We ran ωB97M-V//r2SCAN+rVV10 on InMe3 adsorbed on fluorinated anatase TiO2(001), with 4.7 terminal F per nm² (molecularly adsorbed at 0.78 per nm²) (remark: not checked against measurements; the real surface's reconstruction is left out; a bond of the surface opens) and found that its adsorption energy (negative if bound) is -1.08 eV. When a defect pair of Ga-site Sc and Ga-site Be in wurtzite gallium mononitride (#186) (charge 0, Cs symmetry, local vibrational mode: the 5th highest of 5, in a phonon gap) is calculated with r2SCAN, the share of the mode's kinetic energy (on the defect's Be) is 0.43, the share of the mode's kinetic energy (on an N 1.67 Å from the defect's Be) is 0.24, the share of the mode's kinetic energy (on a nearby N) is 0.06, the share of the mode's kinetic energy (on an N 1.71 Å from the defect's Be) is 0.04, the share of the mode's kinetic energy (on an N 1.70 Å from the defect's Be) is 0.04 and the angle of the motion from the c axis (for the defect's Be) is 42 degrees. When the aqueous cleavage of the Sn-O bond of Sn(OH)3-OIn(OH)2(H2O) (a cluster model of an oxide of In, Ga, Zn or Sn, such as IGZO or ITO) by water (pure-water hydrolysis, 3 explicit water molecules added) is calculated with PBE0-D3(BJ)/SMD//B3LYP-D4 (remark: this method missed its lab check; includes the metal's uptake of water; the metal may hold too few waters; forms with a further bridge, which can be much lower, were left out), the Gibbs energy of the transition state relative to the separated reactants (Sn-O breaks, 25 °C) is -35.1 kJ/mol and the Gibbs energy of the product complex relative to the separated reactants (25 °C) is -52.3 kJ/mol. We ran binary-encounter-Bethe (BEB) theory on Hartree-Fock orbitals with an ωB97M-V threshold on gaseous Co(SiH3)(CO)4 (name: tetracarbonyl(silyl)cobalt) (remark: not checked against measurements; its ionization threshold is unsure) and found that its electron-impact ionization rate coefficient (Maxwellian electrons, kT = 2 eV) is 3.8e-16 m³/s, its electron-impact ionization rate coefficient (Maxwellian electrons, kT = 3 eV) is 2.7e-15 m³/s and its electron-impact ionization rate coefficient (Maxwellian electrons, kT = 5 eV) is 1.7e-14 m³/s. When CH3CH2OH(ads) → CH3CHOH(ads) + H(ads) on Rh(111) at a CH2CHCH2 precoverage of 3.0 nm⁻² (slab area 1.01 × 10⁻¹⁴ cm² per cell) is calculated with optB88-vdW//rev-vdW-DF2 (remark: the same calculation in rev-vdW-DF2 missed its lab check on clean surfaces' barriers; it binds differently on the clean surface), the energy of the transition state less that on the clean surface, both relative to the gas is 0.17 eV. We ran r2SCAN + T-matrix and Boltzmann transport on Hf-site Mn in m-hafnium(IV) oxide (q = -2, S = 5/2, n_def = 1×10²⁰ cm⁻³, without phonon–carrier scattering, orientational average) (remark: this method missed its lab check on dopants that give free carriers; the defect's scattering is probably a little low; leaves out scattering by the defect's spin or reorientation; the host's anharmonic force constants fit less well than usual) and found that its lattice thermal conductivity at 200 K is 17.3 W/(m K), its lattice thermal conductivity at 400 K is 8.66 W/(m K) and its lattice thermal conductivity at 600 K is 5.96 W/(m K). When the aqueous cleavage of the Si-Si bond of SiH(OSiH3)(SiH3)-SiH3 (a cluster model of silicon's native oxide) by OH⁻ with N(CH3)4⁺ (associative route in 1 M pre-associated etchant with 3 extra explicit solvent waters) is calculated with ωB97M-V/SMD//B3LYP-D4 (remark: this method missed its lab check; in ωB97M-V/SMD it lies below a neighboring minimum, so is no barrier from that side), the Gibbs energy of the first transition state relative to the separated reactants (Si-O forms and H transfer, 25 °C) is 23.8 kJ/mol and the Gibbs energy of the third transition state relative to the separated reactants (H transfer, 25 °C) is -9.8 kJ/mol. When the band of the Mo-O stretch of O bonded to Ga and Mo (mixed with the Ga-O stretch of O bonded to Ga and Mo; bend of OH bonded to two Zn; one mode per cell) at the reacting site before the step O-H* + O-MoO2Cl* → (O)2MoO2* + HCl (earlier: MoO2Cl2 binds at O-H and loses Cl as HCl) on amorphous InGaZnO4 slab bearing 6.9 OH per square nanometer of surface (computational cell 1.2 nm² in area) is calculated with r2SCAN+rVV10 (remark: such values missed their lab check in r2SCAN+rVV10; one small patch, and a learned potential made the glass), the harmonic wavenumber is 841 cm-1 and the harmonic wavenumber with D in place of H is 838 cm-1. We ran ωB97M-V//ωB97X-D3(BJ) on the gas-phase dissociation HfCl3(NiPr2)⁺ → HfCl3 + NiPr2⁺ (rearranged) (remark: not checked against measurements) and found that its dissociation energy at 0 K is 0.69 eV. When I at a vacancy trap on the Os sublattice of OsAl (#221) (I coordinated by 8 Al and 6 Os, vacancy formation energy included, I referenced to I2 gas and removed Os to elemental Os) is calculated with r2SCAN (remark: not checked against measurements), the solution energy (without zero-point energy) is 4.50 eV and the solution energy (with zero-point energy) is 4.52 eV. We ran B2GP-PLYP-D3(BJ)//ωB97X-D3(BJ) on the gas-phase dissociative electron attachment e⁻ + In(OH)(Me-amd)2 → In(Me-amd)2⁻ + OH (Me-amd: N,N'-dimethylacetamidinato) (remark: not checked against measurements) and found that its thermochemical threshold energy at 0 K is 2.52 eV. When the surface reaction BH2_ads → BH_ads + H_ads on single-crystal Pt(111) is calculated with optB88-vdW//rev-vdW-DF2 (remark: the same calculation in rev-vdW-DF2 missed its lab check; no saddle was found on the path), the energy of the proposed path's top above the adsorbed reactant is 0.00 eV.